Computed values

compound; case; functional; remark; result
gaseous BEt2; -; PBE0-D3(BJ); -; "dipole moment 1.13 D; HOMO energy -4.95 eV; calculated HOMO-LUMO gap 3.96 eV; zero-point energy 344.8 kJ/mol; standard entropy at 298 K 351 J/(mol K); harmonic wavenumber of the strongest infrared band 3048 cm-1"
an isolated pair of neutral Cu and Ba atoms; lowest electronic state found, positive if the Ba end is positive; scalar-relativistic r2SCAN; -; "dipole moment (0.3 Å apart) -0.09 D; dipole moment (0.35 Å apart) 0.18 D; dipole moment (0.4 Å apart) -0.05 D; dipole moment (0.45 Å apart) -0.13 D; dipole moment (0.5 Å apart) -0.36 D; dipole moment (0.6 Å apart) 0.88 D"
gaseous Ir(CO)(PH3); name: carbonyl(phosphine)iridium; ωB97M-V without VV10//ωB97X-D3(BJ); -; dipole moment 4.00 D
gaseous In2(C7H13N2)2(Me)4 (C7H13N2 has SMILES CC(C)[N-]C1=NCCC1); from the crystal with space group P21/c, 2 formula units per primitive cell, hypothetical packing copied from the Al analogue; rev-vdW-DF2; -; "dipole moment 0.00 D; mean In-N bond length 2.240 Å; mean In-C bond length 2.187 Å"
gaseous Te(NiPr2)2; -; PBE0-D3(BJ); -; "dipole moment 0.84 D; HOMO energy -5.79 eV; calculated HOMO-LUMO gap 5.50 eV; zero-point energy 1021.7 kJ/mol; standard entropy at 298 K 616 J/(mol K); harmonic wavenumber of the strongest infrared band 3122 cm-1"
gaseous WO(OMe)2; name: dimethoxooxotungsten; ωB97M-V without VV10//ωB97X-D3(BJ); -; dipole moment 2.51 D
gaseous Co(OSi(NH2)3)Cp; -; ωB97X-D3(BJ); a ground state's spin is unsure; dipole moment 3.19 D
two-atom system of uncharged B and Hf in free space; most stable electronic state found, plus sign indicates excess positive charge on the Hf side; scalar-relativistic r2SCAN; -; "dipole moment (1 Å apart) 0.25 D; dipole moment (1.1 Å apart) 0.41 D; dipole moment (1.2 Å apart) 2.07 D; dipole moment (1.3 Å apart) 3.67 D; dipole moment (1.4 Å apart) 4.59 D; dipole moment (1.5 Å apart) 3.85 D"
gaseous PtMe2(PMe3)2; -; PBE0-D3(BJ); -; "dipole moment 5.21 D; HOMO energy -5.89 eV; calculated HOMO-LUMO gap 5.50 eV; zero-point energy 796.1 kJ/mol; standard entropy at 298 K 587 J/(mol K); harmonic wavenumber of the strongest infrared band 958 cm-1"
an isolated pair of neutral Y and Ba atoms; lowest electronic state found, positive if the Ba end is positive; scalar-relativistic r2SCAN; -; "dipole moment (1.4 Å apart) 0.46 D; dipole moment (1.5 Å apart) 0.51 D; dipole moment (1.6 Å apart) 0.63 D; dipole moment (1.8 Å apart) 0.61 D; dipole moment (2 Å apart) 1.06 D; dipole moment (2.2 Å apart) 2.09 D"
gaseous TaCl2(NH2)3; -; PBE0-D3(BJ); -; "dipole moment 1.15 D; HOMO energy -7.65 eV; calculated HOMO-LUMO gap 5.24 eV; zero-point energy 208.3 kJ/mol; standard entropy at 298 K 411 J/(mol K); harmonic wavenumber of the strongest infrared band 513 cm-1"
two-atom system of uncharged Sr and Mo in free space; most stable electronic state found, plus sign indicates excess positive charge on the Mo side; scalar-relativistic r2SCAN; -; "dipole moment (2.4 Å apart) -2.61 D; dipole moment (2.6 Å apart) -2.65 D; dipole moment (2.8 Å apart) -0.60 D; dipole moment (3 Å apart) -0.79 D"
gaseous B(CH2tBu)Cl2; -; PBE0-D3(BJ); -; "dipole moment 1.65 D; HOMO energy -8.62 eV; calculated HOMO-LUMO gap 7.24 eV; zero-point energy 411.4 kJ/mol; standard entropy at 298 K 411 J/(mol K); harmonic wavenumber of the strongest infrared band 945 cm-1"
an isolated pair of neutral Co and Ba atoms; lowest electronic state found, positive if the Ba end is positive; scalar-relativistic r2SCAN; -; "dipole moment (0.7 Å apart) 2.24 D; dipole moment (0.8 Å apart) -0.07 D; dipole moment (0.9 Å apart) 0.39 D; dipole moment (1 Å apart) 1.66 D; dipole moment (1.1 Å apart) 2.99 D; dipole moment (1.2 Å apart) 4.02 D"
gaseous AlCpMe2; -; PBE0-D3(BJ); -; "dipole moment 0.92 D; HOMO energy -6.25 eV; calculated HOMO-LUMO gap 5.90 eV; zero-point energy 406.3 kJ/mol; standard entropy at 298 K 414 J/(mol K); harmonic wavenumber of the strongest infrared band 832 cm-1"
gaseous InCl2(OCH2CF3); -; PBE0-D3(BJ); -; "dipole moment 1.69 D; HOMO energy -8.76 eV; calculated HOMO-LUMO gap 6.23 eV; zero-point energy 129.5 kJ/mol; standard entropy at 298 K 447 J/(mol K); harmonic wavenumber of the strongest infrared band 1161 cm-1"
gaseous SnMe3(Me-amd); Me-amd: N,N'-dimethylacetamidinato; PBE0-D3(BJ); -; "dipole moment 1.75 D; HOMO energy -5.77 eV; calculated HOMO-LUMO gap 5.43 eV; zero-point energy 626.6 kJ/mol; standard entropy at 298 K 548 J/(mol K); harmonic wavenumber of the strongest infrared band 1677 cm-1"
gaseous CHCCHCHCCH; -; PBE0-D3(BJ); -; "dipole moment 0.00 D; HOMO energy -6.90 eV; calculated HOMO-LUMO gap 5.08 eV; zero-point energy 186.1 kJ/mol; standard entropy at 298 K 316 J/(mol K)"
gaseous MgCpF; -; PBE0-D3(BJ); -; "dipole moment 2.72 D; HOMO energy -7.26 eV; calculated HOMO-LUMO gap 6.51 eV; zero-point energy 225.6 kJ/mol; standard entropy at 298 K 324 J/(mol K); harmonic wavenumber of the strongest infrared band 814 cm-1"
gaseous Ga2(dmae)2(Me)4; from the crystal with space group Pna21, hypothetical packing copied from the In analogue; rev-vdW-DF2; -; "dipole moment 0.47 D; lowest harmonic wavenumber 18 cm-1; mean Ga-O bond length 2.022 Å; mean Ga-C bond length 1.980 Å; mean Ga-N bond length 2.523 Å"
gaseous AlMe2(iPr); name: isopropyldimethylaluminium; ωB97M-V without VV10//ωB97X-D3(BJ); -; dipole moment 0.20 D
gaseous Zn(acac)2(py); from the crystal with space group P21/c, 4 formula units per primitive cell; rev-vdW-DF2; -; "dipole moment 3.82 D; mean Zn-O bond length 2.036 Å; mean Zn-N bond length 2.100 Å"
gaseous BiF2; -; PBE0-D3(BJ); -; "dipole moment 4.22 D; HOMO energy -6.22 eV; calculated HOMO-LUMO gap 3.12 eV; zero-point energy 7.9 kJ/mol; standard entropy at 298 K 296 J/(mol K); harmonic wavenumber of the strongest infrared band 562 cm-1"
gaseous BH(PH3); name: hydrido(phosphine)boron; ωB97M-V without VV10//ωB97X-D3(BJ); -; dipole moment 3.08 D
two-atom system of uncharged Mg and As in free space; most stable electronic state found, plus sign indicates excess positive charge on the As side; scalar-relativistic r2SCAN; -; "dipole moment (1.1 Å apart) -1.82 D; dipole moment (1.2 Å apart) -2.14 D; dipole moment (1.3 Å apart) -2.57 D; dipole moment (1.4 Å apart) -3.12 D; dipole moment (1.5 Å apart) -3.73 D; dipole moment (1.6 Å apart) -3.20 D"
gaseous Ru(CH2CHCHCH2)(PhEt); PhEt: ethylbenzene; ωB97X-D3(BJ); -; dipole moment 2.41 D
two-atom system of uncharged Ne and V in free space; most stable electronic state found, plus sign indicates excess positive charge on the V side; scalar-relativistic r2SCAN; -; dipole moment (2.6 Å apart) -0.77 D
two-atom system of uncharged Ne and Cu in free space; most stable electronic state found, plus sign indicates excess positive charge on the Cu side; scalar-relativistic r2SCAN; -; "dipole moment (1.6 Å apart) -2.65 D; dipole moment (1.8 Å apart) -2.16 D; dipole moment (2 Å apart) -1.70 D; dipole moment (2.2 Å apart) -1.29 D; dipole moment (2.4 Å apart) -0.94 D; dipole moment (2.6 Å apart) -0.67 D"
gaseous ZrCl3; name: zirconium trichloride; ωB97M-V without VV10//ωB97X-D3(BJ); -; dipole moment 0.01 D
gaseous GaCl3(NH3); name: amminetrichlorogallium; ωB97M-V without VV10//ωB97X-D3(BJ); -; dipole moment 6.04 D
an isolated pair of neutral Se and Os atoms; lowest electronic state found, positive if the Os end is positive; scalar-relativistic r2SCAN; -; "dipole moment (0.35 Å apart) -1.11 D; dipole moment (0.4 Å apart) 0.65 D; dipole moment (0.45 Å apart) -1.37 D; dipole moment (0.5 Å apart) -4.28 D; dipole moment (0.6 Å apart) -3.76 D; dipole moment (0.7 Å apart) -3.10 D"
gaseous NbO(OMe); name: methoxooxoniobium; ωB97M-V without VV10//ωB97X-D3(BJ); -; dipole moment 3.04 D